{"formula": "HgAg₂I₄", "sg": "#4", "xc": "r²SCAN", "ΔH_f [eV per atom]": -0.32}
{"formula": "W₂InLiO₈", "sg": "#15", "xc": "r²SCAN", "ΔH_f [eV per atom]": -2.29}